Within r²SCAN, the B_Si-S_O associate in alpha-quartz SiO2 (P3_221) (charge 0, C1 symmetry, local vibrational mode: the 2nd highest of 4) is found to have a fraction of the mode's kinetic energy localized on the defect's B atom of 0.47, a mode kinetic energy fraction on O at 1.38 Å from the defect B atom (higher value of 2 such neighbors) of 0.25, a proportion of the vibrational mode's kinetic energy carried by an O neighbour 1.38 Å away from the B of the defect (lesser share of 2 such neighbours) of 0.09 and an inclination to the c axis of the motion of the boron atom in the defect of 51 °.

Within r²SCAN, the C_O-Ti_Hf associate in monoclinic HfO2 (charge +2, at a 3-fold site of O, C1 symmetry, local vibrational mode: the only one) is found to have a fraction of the mode's kinetic energy localized on the defect's C atom of 0.70, a fractional contribution to the kinetic energy of the mode from one oxygen atom located 1.47 Å from the defect carbon of 0.14, a fractional contribution to the kinetic energy of the mode from one oxygen atom located 1.49 Å from the defect carbon of 0.08 and a fraction of the mode's kinetic energy on a Ti atom 1.97 Å from the defect's C atom of 0.03.

Within r²SCAN, the Pd_Si-H_i associate in Si (charge -1, C1 but nearly Cs symmetry, local vibrational mode: the only one, mainly a stretch of Pd-H) (remark: the structure may be metastable in r2SCAN; the ground state's spin is unsure) is found to have a fraction of the mode's kinetic energy localized on the defect's H atom of 0.99 and a tilt of the defect H atom's oscillation direction away from ⟨111⟩ of 23 °.

A vacancy of O next to interstitial H in ZrSiO4 (I41/amd) (charge -1, C1 symmetry, local vibrational mode: the highest of 2) was studied in r²SCAN, where its fraction of the mode's kinetic energy localized on the defect's H atom equals 0.97 and its inclination to the c axis of the motion of the hydrogen atom in the defect equals 77 °.

Within r²SCAN, H_i in wurtzite BeO (charge +1, C3v symmetry, local vibrational mode: the only one, mainly a stretch of O-H) is found to have a fraction of the mode's kinetic energy localized on the defect's H atom of 0.95, a fractional contribution to the kinetic energy of the mode from one oxygen atom located 0.96 Å from the defect hydrogen of 0.05 and an inclination to the c axis of the motion of the hydrogen atom in the defect of 0 °.

Within r²SCAN, interstitial H next to interstitial O in beta-Ga2O3 (C2/m) (charge -1, C1 but nearly Cs symmetry, local vibrational mode: the 3rd highest of 5, a bend or wag of H across its bond to O) is found to have a fraction of the mode's kinetic energy localized on the defect's H atom of 0.95 and a fraction of the mode's kinetic energy localized on the defect's O atom of 0.03.

Within r²SCAN, the C_Al-O_i associate in α-Al2O3 (R-3c) (charge -1, C1 symmetry, local vibrational mode: the 3rd highest of 3) is found to have a fractional contribution to the kinetic energy of the mode from one oxygen atom located 1.40 Å from the defect carbon of 0.24, a fractional contribution to the kinetic energy of the mode from one oxygen atom located 1.34 Å from the defect carbon of 0.23, a fraction of the mode's kinetic energy localized on the defect's C atom of 0.22, a fraction of the mode's kinetic energy localized on the defect's O atom of 0.16 and an inclination to the c axis of the motion of the carbon atom in the defect of 28 °.

The Sn_Zn-H_i associate in ZnO (charge +1, Cs symmetry, local vibrational mode: the highest of 4, mainly a stretch of O-H) was studied in r²SCAN, where its fraction of the mode's kinetic energy localized on the defect's H atom equals 0.95, its fractional contribution to the kinetic energy of the mode from one oxygen atom located 0.97 Å from the defect hydrogen equals 0.05 and its inclination to the c axis of the motion of the hydrogen atom in the defect equals 72 °.

Within r²SCAN, the H_i-H_i associate in tungstenite (WS2) (P6_3/mmc) (2H polytype, at the measured lattice, charge 0, C2h symmetry, local vibrational mode: the 4th highest of 5, mainly a rattling of the whole H2 molecule) is found to have a mode kinetic energy fraction on one of the two defect H atoms of 0.46, a fraction of the mode's kinetic energy on the other of the two defect H atoms of 0.45 and a vibration angle from the c-axis for one of the two defect H atoms of 85 °.

Within r²SCAN, the B_Ga-F_N associate in GaN (charge +2, Cs symmetry, local vibrational mode: the 4th highest of 9) (remark: may lie within the host's longitudinal optical band) is found to have a fraction of the mode's kinetic energy localized on the defect's B atom of 0.56, a mode kinetic energy fraction on N at 1.53 Å from the defect B atom (higher value of 2 such neighbors) of 0.12, a proportion of the vibrational mode's kinetic energy carried by an N neighbour 1.53 Å away from the B of the defect (lesser share of 2 such neighbours) of 0.10, a fractional contribution to the kinetic energy of the mode from one nitrogen atom located 1.52 Å from the defect boron of 0.10 and an inclination to the c axis of the motion of the boron atom in the defect of 72 °.

Within r²SCAN, the C_N-C_N associate in sinoite (Si2N2O) (charge +2, C1 symmetry, local vibrational mode: the 2nd highest of 2, mainly a stretch of Si-C, in a phonon gap) (remark: the structure may be metastable in r2SCAN; may lie within the host's longitudinal optical band) is found to have a mode kinetic energy fraction on one of the two defect C atoms of 0.66, a fraction of the mode's kinetic energy on a Si atom 1.88 Å from the defect's C atom of 0.17 and a fraction of the mode's kinetic energy on a Si atom 1.75 Å from the defect's C atom of 0.04.

Within r²SCAN, the B_Mg-Ti_Mg associate in MgO (charge +2, C1 but nearly Cs symmetry, local vibrational mode: the 2nd highest of 4) is found to have a fraction of the mode's kinetic energy localized on the defect's B atom of 0.74, a KE(O)/KE(mode) for O at 1.41 Å from defect B (maximum over 3 such atoms) of 0.14, a mode kinetic energy fraction on O at 1.41 Å from the defect B atom (2nd highest value among 3 such neighbors) of 0.06, a fraction of the mode's kinetic energy on an O atom 1.41 Å from the defect's B (3rd largest fraction among 3 such atoms) of 0.03 and a tilt of the defect B atom's oscillation direction away from ⟨111⟩ of 20 °.

Within r²SCAN, the N_i-N_i associate in 4H-SiC (4H polytype, charge -2, Cs symmetry, local vibrational mode: the 5th highest of 6 found about its light atoms, in a phonon gap) (remark: further local modes may be missing) is found to have a fraction of the mode's kinetic energy on a nearby C atom (largest contribution among 3 such atoms) of 0.15, a fraction of the mode's kinetic energy on the other of the two defect N atoms of 0.15, a fraction of the mode's kinetic energy on a Si atom 1.74 Å from the defect's N atom of 0.14, a fraction of the mode's kinetic energy on a C atom 1.44 Å from the defect's N atom of 0.09, a fractional contribution of a nearby carbon atom to the kinetic energy of the mode (2nd highest of 3 such contributions) of 0.04 and a mode kinetic energy fraction on one of the two defect N atoms of 0.04.

The B_N-H_i associate in hexagonal BN (at the measured lattice, charge +1, Cs symmetry, local vibrational mode: the 2nd highest of 2, mainly a stretch of B-H) was studied in r²SCAN, where its fraction of the mode's kinetic energy localized on the defect's H atom equals 0.93, its fraction of the mode's kinetic energy on a B atom 1.30 Å from the defect's H atom equals 0.06 and its inclination to the c axis of the motion of the hydrogen atom in the defect equals 25 °.

Within r²SCAN, the C_i-H_i associate in C (Fd-3m) (charge -1, Cs symmetry, local vibrational mode: the 4th highest of 7 found about its light atoms, a bend or wag of H across its bond to C) is found to have a fraction of the mode's kinetic energy localized on the defect's H atom of 0.88, a fraction of the mode's kinetic energy on one C atom 1.44 Å from the defect C (larger fraction of 2 such atoms) of 0.04, a fraction of the mode's kinetic energy on a C atom 1.44 Å from the defect C (smaller fraction of 2 such atoms) of 0.03 and a tilt of the defect H atom's oscillation direction away from ⟨110⟩ of 10 °.

The F_O-H_i associate in baddeleyite (ZrO2) (charge 0, at a 3-fold site of O, C1 symmetry, local vibrational mode: the highest of 3) was studied in r²SCAN, where its fraction of the mode's kinetic energy localized on the defect's H atom equals 0.97.